DFT results

r²SCAN predicts that TiMnCoGe (F-43m) has a calculated E_gap of 0.34 eV.
LDA predicts that MoPt3 (P6_3/mmc) (remark: doubtful: it includes the strain energy of another functional's geometry) has an E_f of -0.26 eV per atom.
PET-OMat-S (machine-learned potential) gives CoNi7 (Fm-3m) a longitudinal acoustic velocity (polycrystalline average) of 5.962 km/s, a S-wave velocity of the polycrystalline material of 3.244 km/s and a Debye temperature from elastic constants of 487.8 K.
r²SCAN+D3(BJ) gives ScZnInO4 (Imma) an atomic volume of 12.2 Å³ per atom.